When polar orthorhombic (Pca21) ZrO2 with N on 3.12% of the anion sites and compensating vacancies on 1.56% of the O sites ((001) film at -2% biaxial strain, Zr32O61N2 cell) is calculated with PBEsol (remark: not checked against measurements), the mean static permittivity (at fixed strain) is 24.7, the static permittivity normal to the film (at fixed strain) is 27.5, the mean optical permittivity is 5.62, the static permittivity along the long axis a (at fixed strain) is 21.3, the static permittivity along b (at fixed strain) is 25.3 and the static permittivity along the polar axis c (at fixed strain) is 27.5.
When the gas-phase abstraction Ir(MeCp)(chd) + CH3 → Ir(cyclo[CH2CHCHCHCHCH])(MeCp) + CH4 (chd: 1,3-cyclohexadiene) is calculated with ωB97M-V//ωB97X-D3(BJ), the Eckart tunneling factor at the highest transition state (100 °C) is 6.4, the Eckart tunneling factor at the highest transition state (200 °C) is 3, the Eckart tunneling factor at the highest transition state (300 °C) is 2.1 and the Eckart tunneling factor at the highest transition state (400 °C) is 1.7.
We ran r²SCAN ΔSCF on an In atom (with a share of the trapped electrons; neighbours O at 2.07, 2.16 and 2.28 Å; nearest metal In at 3.08 Å; 2.8 Å from the defect) at an O vacancy holding one H (charge -1; as H on metal; the missing O was bonded to 3 In and 1 Zn; nearest metals Zn at 1.8 Å, In at 2.2 Å, In at 2.7 Å, In at 2.8 Å and In at 3.4 Å) in amorphous phase of In-Ga-Zn-O with 2:1:1 cation stoichiometry (remark: not checked against measurements; a learned potential made the glass; it may ionize in a larger cell; metals trap two of the electrons, and in HSE06 such forms are almost never as stable as charge +1; without the cell's charged background, about 0.2 eV higher per unit of positive charge) and found that its core-level In 3d binding-energy shift (relative to its element's mean in the defect-free film) is -0.60 eV.
When the unimolecular gas-phase decomposition of the rearranged NiBr₂ monocation to NiBr + Br⁺ is calculated with ωB97M-V//ωB97X-D3(BJ) (remark: not checked against measurements; a ground state's spin is unsure; spin-contaminated), the dissociation energy at 0 K is 4.16 eV.
We ran PBEsol on a substitutional scandium atom in alpha-titanium (remark: this method missed its lab check) and found that its relaxation volume is 5.1 Å³, its slope of the formation energy with tensile biaxial strain in the (001) plane is -57 meV/% and its slope of the formation energy with tensile strain under uniaxial stress along [100] is -16 meV/%.
We ran r²SCAN on r²SCAN+rVV10 geometries on a β-Ga₂O₃(001) slab in vacuum (6 cation layers, bulk space group C2/m) (hkl for a 12.2 × 3.0 × 5.8 Å cell, 2×1 in-plane cell, +2 NH₃ per face per 37 Å²) (remark: not checked against measurements) and found that its surface energy (mean of both faces, relative to the crystal and free NH3 at 0 K) is 0.16 J/m², its energy relative to the bulk β (C2/m) phase and free NH3 at 0 K is 31.2 meV per cation and its energy change from the bare film (per NH3 taken up, negative if favorable) is -1.689 eV.
When a W atom (in Cl3W; bonded to 3 Cl, and to 2 Ru and 2 Al of the surface) of reacted WCl5 (split into Cl3W (on Al and Ru) and 2 × Cl (on Al and Ru)) on bare RuAl (110) substrate (adsorbed at an areal density of 1.00/nm²) is calculated with r²SCAN ΔSCF on r²SCAN+rVV10 geometries (remark: its lab check passed, but had no case like this; its calibration, in a metal, may not carry over; other products may be lower; less sure for a transition metal in a compound), the core-level W 4f7/2 binding energy (from the Fermi level, calibrated to one measured line) is 32.60 eV.
We ran r2SCAN on Cl substituting for Cu at the (211) twin boundary in θ-CuAl2 (1.36 solute atoms/nm²) (remark: may include another fault beside the boundary) and found that its shortest Cl-Al distance is 2.28 Å and its expansion normal to the boundary, relative to the clean one is 0.20 Å.
We ran r²SCAN+rVV10 on SiHMe3 adsorbed on hydroxylated anatase TiO2(001), with 4.7 terminal OH per nm² (coverage 0.78 × 10¹⁴ cm⁻², molecular state) (remark: the real surface's reconstruction is left out) and found that its net Bader charge on the adsorbate is 0.03 e and its vacuum level shift on adsorption is -0.27 eV.
When H₂O on fluorinated wurtzite ZnO(0001) (5.6 bridging F/nm²) (coverage 0.92 × 10¹⁴ cm⁻², molecular state) is calculated with HSE06-D3//r²SCAN+rVV10 (remark: not checked against measurements; the slab has an unscreened polarization field; a bond of the surface opens), the adsorption energy (negative if bound) is -1.08 eV.
We ran rev-vdW-DF2//r²SCAN+rVV10 on the reaction O-H* + SiMe3(OMe) + NH3 → O-SiMe3* + MeOH + NH3 (first ligand exchange) on OH-terminated α-cristobalite SiO₂(101), 4.9 single SiOH/nm² (slab model with a 1.63 nm² lateral cell) (remark: r2SCAN+rVV10 missed its lab check on barriers; a higher saddle may lie on the way; a lower path may exist; the saddle covers only a later part of the step) and found that its activation barrier (from the adsorbed state) is 1.33 eV, its transition-state energy (relative to the separated reactants) is -0.13 eV and its reverse barrier (from the adsorbed products) is 1.17 eV.
When the isolated neutral Ar–Fe diatomic system (lowest-energy electronic solution found, classical scattering integral over the repulsive part of the pair potential, energy as ECM) is calculated with scalar-relativistic CCSD(T) (remark: not checked against measurements; less sure, as one determinant describes the pair poorly), the momentum-transfer cross section (at 100 eV) is 3.13 Å², the momentum-transfer cross section (at 300 eV) is 1.81 Å², the momentum-transfer cross section (at 1000 eV) is 0.950 Å² and the momentum-transfer cross section (at 3000 eV) is 0.448 Å².